Calculated properties

Crystal	System	Functional	Remark	Result
hydroxylated wurtzite ZnO(0001) (5.6 bridging OH/nm²) with 1.8 OH/nm² exchanged for Cl	1.08 nm² cell	r2SCAN+rVV10	a rebuilt layer, which a real surface needn't reach; from a provisional projection; the polar slab has an unscreened field	mean ICOHP in the starting surface of the zinc–oxygen back bonds that remain intact, surface Zn subsequently bonded to 1 added Cl -1.82 eV; back-bond strength as mean ICOHP after modification, intact Zn–O bonds of surface Zn bonded to 1 added Cl -1.94 eV
amorphous In-Ga-Zn oxide (In:Ga:Zn = 10:1:1)	In atom (neighbours O at 2.04, 2.05 and 2.09 Å; nearest metal Ga at 3.31 Å; 1.66 Å from the defect) with the most spin in its sphere at an O vacancy (charge +1; the missing O was bonded to 3 In; nearest metals In at 1.7 Å, In at 2.2 Å, In at 2.3 Å, In at 3.2 Å and In at 3.6 Å)	LAK on r2SCAN geometries	a learned potential made the glass; this form is never the stable one in HSE06	l = 0 component of the spin population in the atom's PAW augmentation sphere 0.119 electrons; on-site p spin magnetisation within the PAW radius 0.106 electrons; d-orbital spin population in the atom's PAW sphere -0.002 electrons
bare anatase TiO2(001)	etch step HF(g) → F (on 1 Ti) + H (on 1 O) (HF splitting its H-F bond, starting over Ti and O), 1.28 nm² cell	rev-vdW-DF2//r2SCAN+rVV10	not checked against measurements	ΔE_rxn (separated reactants → product) -2.40 eV
elementary step CCHCHC* + O* → CCHCC* + OH* on Co(0001)	-	RPBE//rev-vdW-DF2	not checked against measurements	reaction energy at infinite separation of the adsorbed species 0.68 eV